DFT results

Crystal, Space group, System, Theory, Remark, Result
am-InGaZnO4, -, "O atom (bonded to 2 In, 1 Ga and 1 Zn; 3.11 Å from the defect) at an O vacancy holding one H (charge +1; as H on metal; the missing O was bonded to 1 In, 1 Ga and 1 Zn; nearest metals Zn at 1.9 Å, Ga at 2.0 Å, In at 2.2 Å, Ga at 2.6 Å and Ga at 2.9 Å)", LAK on r2SCAN geometries, such values missed their lab check; a learned potential made the glass, electric quadrupole coupling constant C_Q of the O-17 nucleus -1.49 MHz
amorphous SiO2 surface with an OH density of 4.1 nm⁻², -, "reaction [C4H10O2Si]H* + MoO2Cl2 → [C4H10O2Si]MoO2Cl* + HCl at a full inhibitor layer of butyltrihydroxysilane (bound by Si(nBu)(OH)3 + H* → SiC4H11O2* + H2O; 2.8 per nm²), 1.45 nm² supercell", HSE06-D3(BJ)//r2SCAN+rVV10, not checked against measurements; one patch of a glass that a learned potential made; the slab has a lower form, "energy of the transition state with respect to the separated reactants -0.21 eV; activation energy from the adsorbed state 0.78 eV; reaction energy to the adsorbed products, relative to the separated reactants -0.39 eV; reaction energy between isolated reactants and isolated products -0.19 eV"
monoclinic HfO2, P21/c, "Ta on Hf's site next to interstitial N, charge 0, at a 3-fold site of O, C1 symmetry, local vibrational mode: the only one, mainly a stretch of O-N", r2SCAN, "its lab check passed, but had no case like this", isotopic shift in harmonic frequency on replacing the defect's ¹⁴N with ¹⁵N -17.4 cm⁻¹; Δω_harm (¹⁶O → ¹⁸O at an O site 1.49 Å from the defect N) -18.6 cm⁻¹
bare Ru(0001), -, "C atom (bonded to 3 H and C) of intact adsorbed BuNH2, coverage 0.99 per nm²", r2SCAN on r2SCAN+rVV10 geometries, -, Bader atomic charge q(C) in the electronic ground state 0.04 e; Bader charge of C with the core hole (hole charge included) -1.14 e; core-hole-induced increase in the adsorbate's Bader electron count (overestimates CT) 0.35
"H/Si(001)-(2×1), H-covered everywhere but the reaction site", -, "reaction AsCl3(g) → AsCl2* + Cl* (dissociative adsorption) at the two atoms of one dimer (bare Si and bare Si), 2.36 nm² surface cell", HSE06-D3(BJ)//r2SCAN+rVV10 with a ωB97M-V cluster correction, not checked against measurements, adsorption energy before reaction (negative if bound) -0.49 eV; E_rxn (product vs. separated reactants) -3.25 eV